According to RPBE//rev-vdW-DF2, the reaction Al(Me-amd)* → Al* + Me-amd* on Al/Cu-terminated η2-CuAl(001) (axes b < c < a) (Me-amd: N,N'-dimethylacetamidinate) (remark: the barrier may be far too high, as the path may not begin at the reactant's lowest pose; DFT didn't follow the whole path) has an E_TS − E_IS, with the adsorbed reactant as initial state of 0.28 eV.
According to rev-vdW-DF2, AlCl2I(ads) → AlCl2(ads) + I(ads) on Al-terminated NiAl(100) (remark: this method missed its lab check) has an E_TS − E_IS, with the adsorbed reactant as initial state of 0.17 eV and an E_TS relative to the gas-phase reactant of -2.73 eV.